Calculated properties

[HISS] monoclinic MoReS3Te (space group Pm), 2D sheet, 5 layers (remark: doubtful: the cells may differ in a second way, such as a distortion that only some of them made, so their differences needn't come from the stated change): near-Fermi-level density of states (DOS, window half-width ≈ 0.2 eV) = 0.452 states/eV per atom
[DFT-r2SCAN] Sn5CdTe3Se3 (space group P1): formation energy per atom = -0.36 eV per atom
[evGW0@r2SCAN] orthorhombic Rb2GeCl3Br (space group Fmm2): calculated E_g = 2.63 eV
[EAM (force field)] TiCo7Ni (space group Imm2): shear sound speed (polycrystalline) = 2.691 km s⁻¹, Debye temperature from elastic constants = 395.5 K
[PBEsol+DMFT] kesterite Cu2ZnGeTe4, Ni_Zn, 1 in 4: maximum long-time d-shell magnetic moment in the paramagnetic phase = 0.468 μB, largest unscreened (instantaneous) d-shell local moment = 1.014 μB
[DFT-r2SCAN] BaSiF6 (space group R-3m), (11-20) surface, 3.6 Å film: ionization potential = 8.80 eV
[PET-OMat-S+D3(BJ) (machine-learned potential)] cubic LuF3 (space group Pm-3m), F_i⁰, 32-atom cell, Lu-rich: formation energy = 4.84 eV
[HSE06+D3] trigonal Pd3V2S8 (space group P-3m1), 2D sheet, 1 layer: calculated direct gap E_g,dir = 2.793 eV
[DFT-HSE06] SrHfO3 (space group Cmcm): a = 8.133 Å, b = 8.217 Å, unit-cell parameter c = 8.188 Å
[DFT (LDA)] rhombohedral Po2Bi2Se (space group R-3m), Se_Bi⁰, 35-atom cell, from the pure elements (remark: doubtful: it includes the strain energy of another functional's geometry): formation energy = 1.29 eV
[r2SCAN+SOC] NbWMo3 (space group I4mm) (remark: doubtful: it includes the strain energy of another functional's geometry): formation energy per atom = -0.05 eV per atom
[DFT (LDA)] tetragonal Ga2GeTe(110) slab (space group I-42d), 16.8 Å film: ionization potential = 4.76 eV
[HSE03] tetragonal Ir4Pt5 (space group I4/mmm): calculated E_g = 0.00 eV
[rev-vdW-DF2] monoclinic W2Mo2Si6GeC9 (space group Pm), close pair: near-Fermi-level density of states (DOS, window half-width ≈ 0.4 eV) = 0.371 states/eV per atom
[DFT-PBEsol] Mn5Rh (space group P-62m): cell volume per atom = 10.9 Å^3/atom
[DFT-PBEsol] orthorhombic Ba2Rh5Ge4 (space group Fmmm), V_Rh⁰ (site 1 of 3), 33-atom cell: near-Fermi-level density of states (DOS, window half-width ≈ 0.4 eV) = 0.419 states/eV per atom